DFT results

Within PBEsol+DMFT, a Mg-for-Ti substitution (site 1 of 6) in Magnéli phase Ti5O9 (1 out of 10) (remark: doubtful: the result may have an error that comes from the set-up or the analysis) is found to have a largest persistent d-electron local moment in the paramagnet of 0.031 μB and a largest instantaneous d-shell magnetic moment of 1.113 μB.
Neutral In on the Cu site in tetragonal InCu2O4 (No. 88) (28-atom supercell) was studied in PBEsol+DMFT, where its largest persistent d-electron local moment in the paramagnet equals 0.595 μB and its largest instantaneous d-shell magnetic moment equals 0.882 μB.
Within PBEsol+DMFT, tetragonal RhMnCaP2 (No. 119) is found to have a largest persistent d-electron local moment in the paramagnet of 0.412 μB and a largest instantaneous d-shell magnetic moment of 1.971 μB.
Within PBEsol+DMFT, a neutral Al vacancy (next to 6 Al, 4 Ti and 2 Zr) in monoclinic Al5Ti2Zr (No. 12) (32-atom supercell) is found to have a largest persistent d-electron local moment in the paramagnet of 0.350 μB and a largest instantaneous d-shell magnetic moment of 1.681 μB.
Fe3Co6Ni2Pd4 (Cm) was studied in PBEsol+DMFT, where its largest persistent d-electron local moment in the paramagnet equals 2.176 μB and its largest instantaneous d-shell magnetic moment equals 2.584 μB.
Within PBEsol+DMFT, orthorhombic AlGaNiRu (No. 47) is found to have a largest persistent d-electron local moment in the paramagnet of 0.048 μB and a largest instantaneous d-shell magnetic moment of 1.387 μB.
a (110)-oriented cubic RuTa3 surface (No. 225) (film thickness 4.5 Å) was studied in PBEsol+DMFT, where its largest persistent d-electron local moment in the paramagnet equals 0.087 μB, its largest instantaneous d-shell magnetic moment equals 1.537 μB and its effective mass enhancement equals 1.039.
Within PBEsol+DMFT, a sheet of TaMoS4 (Pmma) (1 layer) is found to have a largest persistent d-electron local moment in the paramagnet of 0.141 μB, a largest instantaneous d-shell magnetic moment of 1.748 μB and an effective mass enhancement of 1.068.
The (100) surface of VAlO3 (P21/m) (9.8 Å film) was studied in PBEsol+DMFT (remark: not the ground state), where its largest persistent d-electron local moment in the paramagnet equals 1.965 μB and its largest instantaneous d-shell magnetic moment equals 2.197 μB.
A neutral Ta vacancy in cubic CoRuTaMg (No. 216) (32-atom supercell) was studied in PBEsol+DMFT, where its largest persistent d-electron local moment in the paramagnet equals 0.198 μB and its largest instantaneous d-shell magnetic moment equals 1.421 μB.
Within PBEsol+DMFT, tetragonal V3S2 (No. 139) is found to have a largest persistent d-electron local moment in the paramagnet of 0.191 μB, a largest instantaneous d-shell magnetic moment of 1.848 μB and an effective mass enhancement of 1.264.
Within PBEsol+DMFT, cubic GaCoRuZr (No. 216) is found to have a largest persistent d-electron local moment in the paramagnet of 0.019 μB and a largest instantaneous d-shell magnetic moment of 1.436 μB.
a (0001)-oriented D019 Co3Ti surface (No. 194) (film thickness 8.2 Å) was studied in PBEsol+DMFT, where its largest persistent d-electron local moment in the paramagnet equals 0.587 μB, its largest instantaneous d-shell magnetic moment equals 1.627 μB and its effective mass enhancement equals 1.803.
Within PBEsol+DMFT, triclinic CuPtRhTi (No. 2) is found to have a largest persistent d-electron local moment in the paramagnet of 0.072 μB, a largest instantaneous d-shell magnetic moment of 1.551 μB and an effective mass enhancement of 1.113.
Within PBEsol+DMFT, a Cd-for-Sn substitution in hexagonal SnMn3 (No. 194) (1 out of 6) is found to have a largest persistent d-electron local moment in the paramagnet of 2.051 μB and a largest instantaneous d-shell magnetic moment of 2.708 μB.
Within PBEsol+DMFT, a (110) film of TiV2 (about 9 Å thick) is found to have a largest persistent d-electron local moment in the paramagnet of 0.508 μB, a largest instantaneous d-shell magnetic moment of 2.044 μB and an effective mass enhancement of 1.344.
Within PBEsol+DMFT, a neutral Ni-on-Mg antisite in MgRh4NiIn2 (P4/mmm) (32-atom cell) is found to have a largest persistent d-electron local moment in the paramagnet of 0.755 μB and a largest instantaneous d-shell magnetic moment of 1.170 μB.
Zr2PdSi2 (P4/mbm) was studied in PBEsol+DMFT, where its largest persistent d-electron local moment in the paramagnet equals 0.000 μB and its largest instantaneous d-shell magnetic moment equals 0.799 μB.
orthorhombic Ni7PdFe4 (No. 65) was studied in PBEsol+DMFT, where its largest persistent d-electron local moment in the paramagnet equals 2.158 μB and its largest instantaneous d-shell magnetic moment equals 2.543 μB.
Within PBEsol+DMFT, a vanadium-for-Ta substitution in cubic Co2Ta (No. 227) (1 out of 8) is found to have a largest persistent d-electron local moment in the paramagnet of 0.710 μB and a largest instantaneous d-shell magnetic moment of 2.031 μB.
a (10-10)-oriented hexagonal Sn2Ga3FeSc3 surface (No. 189) (film thickness 6.0 Å) was studied in PBEsol+DMFT, where its largest persistent d-electron local moment in the paramagnet equals 0.330 μB, its largest instantaneous d-shell magnetic moment equals 1.747 μB and its effective mass enhancement equals 1.089.
A Ni-for-Fe substitution (8-fold site) in hexagonal Fe5Si3 (No. 193) (1 out of 20) was studied in PBEsol+DMFT, where its largest persistent d-electron local moment in the paramagnet equals 1.088 μB and its largest instantaneous d-shell magnetic moment equals 1.996 μB.
Within PBEsol+DMFT, a neutral Co vacancy in tetragonal CoLaAs2 (No. 139) (32-atom supercell) is found to have a largest persistent d-electron local moment in the paramagnet of 0.529 μB and a largest instantaneous d-shell magnetic moment of 1.475 μB.
Within PBEsol+DMFT, hexagonal IrTiGe (No. 187) is found to have a largest persistent d-electron local moment in the paramagnet of 0.206 μB, a largest instantaneous d-shell magnetic moment of 1.617 μB and an effective mass enhancement of 1.165.
A neutral H vacancy in rhombohedral RuLi4H6 (No. 167) (44-atom supercell) was studied in PBEsol+DMFT, where its largest persistent d-electron local moment in the paramagnet equals 0.378 μB and its largest instantaneous d-shell magnetic moment equals 1.200 μB.
Within PBEsol+DMFT, tetragonal MoTi2Zr (No. 123) is found to have a largest persistent d-electron local moment in the paramagnet of 0.159 μB and a largest instantaneous d-shell magnetic moment of 1.757 μB.
A Zn-for-Co substitution in Heusler AlCo2Ta (1 out of 16) was studied in PBEsol+DMFT, where its largest persistent d-electron local moment in the paramagnet equals 0.563 μB and its largest instantaneous d-shell magnetic moment equals 1.471 μB.
pyrochlore V2Y2O7 was studied in PBEsol+DMFT, where its largest persistent d-electron local moment in the paramagnet equals 0.988 μB and its largest instantaneous d-shell magnetic moment equals 1.523 μB.
monoclinic Fe2K2Rb4O5 (No. 8) was studied in PBEsol+DMFT, where its largest persistent d-electron local moment in the paramagnet equals 3.790 μB and its largest instantaneous d-shell magnetic moment equals 3.848 μB.
hexagonal Sn3NiPt2La3 (No. 189) was studied in PBEsol+DMFT, where its largest persistent d-electron local moment in the paramagnet equals 0.060 μB, its largest instantaneous d-shell magnetic moment equals 0.994 μB and its effective mass enhancement equals 1.062.
trigonal MnSrTeO6 (No. 149) was studied in PBEsol+DMFT, where its largest persistent d-electron local moment in the paramagnet equals 2.973 μB and its largest instantaneous d-shell magnetic moment equals 3.174 μB.
Within PBEsol+DMFT, neutral Se on the Mo site (next to 6 S) in monoclinic V2Mo2S5Se3 (No. 6) (24-atom supercell) is found to have a largest persistent d-electron local moment in the paramagnet of 0.309 μB and a largest instantaneous d-shell magnetic moment of 1.816 μB.